First-principles data

Sr2In3Sn2 (space group #12) by r²SCAN => calculated energy gap 0.0 eV
Rb5NpS6 (space group #12) by r²SCAN+rVV10 => calculated energy gap 0.6 eV
Ag2GaAl3 (space group #194) by r²SCAN => calculated energy gap 0.0 eV
Y2TiS5 (space group #62) by HSE06 => calculated energy gap 1.7 eV